Computed values

When Na substituting for Al in MgAl2O4 (space group Cmcm) (12.5% Na) is calculated with r2SCAN+D3(BJ)-ATM, the net spin moment of the cell is 2 μB and the largest spin moment on one atom is 0.557 μB. We ran r²SCAN on a neutral K-site vacancy (V_K) (5-fold site) in monoclinic ThK4O4 (space group C2/m) (27 atoms per supercell) and found that its net spin moment of the cell is 1 μB and its largest spin moment on one atom is 0.179 μB. When an Y atom occupying a Ca lattice site (Y_Ca) in monoclinic CaC2N2S2 (space group C2/c) (12.5% Y-doped) is calculated with BEEF-vdW (remark: doubtful: the cell isn't fully relaxed), the net spin moment of the cell is 1 μB and the largest spin moment on one atom is 0.309 μB. When a neutral Hg-on-S antisite (Hg_S) (site 5 of 6) in trigonal ZnHgCd4S6 (space group P3m1) (36 atoms per supercell) is calculated with TASK (remark: doubtful: the moment doesn't fit the electron count, so bands are partly filled on this k-mesh), the net spin moment of the cell is 1.876 μB and the largest spin moment on one atom is 0.181 μB. We ran r2SCAN+D3(BJ) on a neutral Ba vacancy in BaTiV2O8 (space group C2/m) (48-atom cell) and found that its net spin moment of the cell is 2 μB and its largest spin moment on one atom is 0.173 μB. We ran r²SCAN on a neutral S-on-P antisite (S_P) in a sheet of AuPS2 (32 atoms per supercell) and found that its net spin moment of the cell is 1 μB and its largest spin moment on one atom is 0.104 μB. When Ge substituting for Ni in L12 MnNi3 (space group Pm-3m) (1 in 24) is calculated with TM (remark: doubtful), the net spin moment of the cell is 39.69 μB. When Ga substituting for Nb in LaNbO4 (space group I41/a) (1 in 8) is calculated with r2SCAN+D3(BJ)-ATM, the net spin moment of the cell is 2 μB and the largest spin moment on one atom is 0.359 μB. We ran r²SCAN on Ta substituting for Hf in CsRbAg2HfSe4 (space group P2) (1 in 4) and found that its net spin moment of the cell is 1 μB and its largest spin moment on one atom is 0.526 μB. We ran HSE on a neutral As-site vacancy (V_As) (site 7 of 7) in monoclinic Al5Ga3PAs7 (space group Pm) (32 atoms per supercell) (remark: doubtful) and found that its net spin moment of the cell is 0.500 μB and its largest spin moment on one atom is 0.048 μB. When a N atom occupying a C lattice site (N_C) (site 6 of 7) in rhombohedral Ti2Si5C7 (space group R3m) (3.57% N-doped) is calculated with N12 (remark: doubtful), the net spin moment of the cell is 0.253 μB and the largest spin moment on one atom is 0.040 μB. When a neutral Na-site vacancy (V_Na) in orthorhombic NaCsC2 (space group Pbcm) (32 atoms per supercell) is calculated with r²SCAN, the net spin moment of the cell is 1 μB and the largest spin moment on one atom is 0.041 μB. When S substituting for N (site 2 of 3) in SrZnC2N4 (space group P21/m) (1 in 16) is calculated with Hartree-Fock, the net spin moment of the cell is 1 μB and the largest spin moment on one atom is 0.241 μB. We ran rVV10 on Se substituting for I (site 3 of 4) in I (space group C2) (1 in 24) and found that its net spin moment of the cell is 1 μB and its largest spin moment on one atom is 0.381 μB. We ran SCAN+rVV10 on a Ni atom occupying a Li lattice site (Ni_Li) in ferroelectric LN (space group R3c) (1 out of 8) (remark: doubtful: the moment doesn't fit the electron count, so bands are partly filled on this k-mesh) and found that its net spin moment of the cell is 1.528 μB and its largest spin moment on one atom is 1.564 μB. When a Re atom occupying a W lattice site (Re_W) in wolframite-type zinc tungsten oxide (1 out of 4) is calculated with r²SCAN, the net spin moment of the cell is 1 μB. We ran r2SCAN+D3(BJ) on a Hg atom occupying an In lattice site (Hg_In) in beta-indium(II) selenide (1 out of 16) (remark: doubtful: the moment doesn't fit the electron count, so bands are partly filled on this k-mesh) and found that its net spin moment of the cell is 0.556 μB and its largest spin moment on one atom is 0.040 μB. When Be substituting for Fe in LiLa2FeO6 (space group R-3) (1 in 4) is calculated with GGA-PBEsol (remark: not the ground state; doubtful: the cell isn't fully relaxed), the net spin moment of the cell is 6.487 μB and the largest spin moment on one atom is 2.206 μB. We ran OFR2 on a neutral Ga vacancy (site 4 of 4) in Ga4Al3AsSb6 (space group P1) (42-atom cell) (remark: doubtful: the moment doesn't fit the electron count, so bands are partly filled on this k-mesh) and found that its net spin moment of the cell is 1.223 μB and its largest spin moment on one atom is 0.114 μB. When a Pb atom occupying an Ag lattice site (Pb_Ag) in orthorhombic GaCo2AgF8 (space group Cmmm) (1 out of 4) is calculated with vdW-DF2 (remark: not the ground state), the net spin moment of the cell is 23 μB and the largest spin moment on one atom is 2.612 μB. We ran TASK on a C atom occupying an O lattice site (C_O) (site 1 of 2) in tetragonal zinc tantalate (space group P42/mnm) (8.33% C-doped) and found that its net spin moment of the cell is 1.991 μB and its largest spin moment on one atom is 0.810 μB. We ran TM on an As atom occupying a Te lattice site (As_Te) (site 6 of 7) in trigonal VMo3SeTe7 (space group P3m1) (1 out of 21) (remark: doubtful: the moment doesn't fit the electron count, so bands are partly filled on this k-mesh) and found that its net spin moment of the cell is 2.837 μB and its largest spin moment on one atom is 0.861 μB. We ran r2SCAN+rVV10 on a Zr atom occupying a Ti lattice site (Zr_Ti) in cubic titanium(III) fluoride (space group Pm-3m) (1 out of 8) and found that its net spin moment of the cell is 8 μB and its largest spin moment on one atom is 0.940 μB. When a Si atom occupying a Zn lattice site (Si_Zn) in chalcopyrite zinc tin antimonide (1 out of 8) is calculated with r²SCAN (remark: doubtful: the moment doesn't fit the electron count, so bands are partly filled on this k-mesh), the net spin moment of the cell is 0.502 μB and the largest spin moment on one atom is 0.038 μB. When Cl substituting for O (site 2 of 3) in CsTaP2O8 (space group C2/m) (1 in 24) is calculated with LDA (remark: doubtful: the moment doesn't fit the electron count, so bands are partly filled on this k-mesh), the net spin moment of the cell is 0.782 μB and the largest spin moment on one atom is 0.215 μB. We ran AM05 on Rh substituting for Si (4-fold site) in gamma-Si3N4 (space group Fd-3m) (4.17% Rh) and found that its net spin moment of the cell is 1 μB and its largest spin moment on one atom is 0.391 μB. We ran LDA on a neutral F-site vacancy (V_F) in orthorhombic SnCa3F2 (space group Cmcm) (24 atoms per supercell) and found that its net spin moment of the cell is 1 μB and its largest spin moment on one atom is 0.224 μB. We ran mBEEF on a neutral Sb-site vacancy (V_Sb) in triclinic AuSbS2 (space group P-1) (32 atoms per supercell) and found that its net spin moment of the cell is 0.999 μB and its largest spin moment on one atom is 0.208 μB. We ran HSE on a Bi atom occupying a Te lattice site (Bi_Te) (next to 3 Mn and 1 Pd) in rhombohedral PdMnTe2 (space group R3m) (1 out of 14) and found that its net spin moment of the cell is 25 μB and its largest spin moment on one atom is 4.258 μB. When a Ni atom occupying a Cu lattice site (Ni_Cu) in stannite copper cadmium tin selenide (space group I-42m) (1 out of 8) is calculated with r²SCAN, the net spin moment of the cell is 1.074 μB and the largest spin moment on one atom is 0.891 μB. When a Hg atom occupying an In lattice site (Hg_In) (4-fold site) in monoclinic AlIn3Se6 (space group Cm) (1 out of 12) is calculated with r2SCAN+D3(BJ) (remark: doubtful), the net spin moment of the cell is 1 μB. When a neutral Bi-site vacancy (V_Bi) in tetragonal BiCs2Cl5 (space group I4mm) (32 atoms per supercell) is calculated with GGA-PBEsol, the net spin moment of the cell is 0.999 μB and the largest spin moment on one atom is 0.271 μB.